Calculated properties

According to HSE06, the (11-20) surface plane of trigonal InAl3N2P2 (P3m1, #156) (7.0 Å slab) has a theoretical energy gap of 1.66 eV.